When the (100) surface of AgCu2Al [Pmmn] (8.6 Å film) is calculated with r²SCAN, the surface energy per unit area is 1.29 J/m2.
When a Pb_Al center (3-fold site) in IrAl₃ [#194] (with 16.7% lead) is calculated with r²SCAN, the average DOS within approximately ±0.4 eV of the Fermi level is 0.277 states/eV per atom.
We ran r2SCAN+SOC on a Hg_Au center in BaAu₃Ga₂ [#191] (substituted fraction x = 1/18) (remark: doubtful: it includes the strain energy of another functional's geometry) and found that its ΔE_sub is 0.48 eV.
When a neutral Mg-on-Zn antisite (site 1 of 4) in MgHgZn4S6 [P3m1] (36-atom cell) is calculated with GGA-PBEsol, the computed largest energy gap near the Fermi level is 1.018 eV and the computed energy gap between occupied and unoccupied states is 1.018 eV.